formula; symmetry; functional; result
TaW intermetallic; Cmme; DFT-r2SCAN; ρλ product along the least favorable axis 9.04 ×10⁻¹⁶ Ω m²
SnSiF6; Fm-3m; DFT-r2SCAN; effective mass of electrons 0.80 m0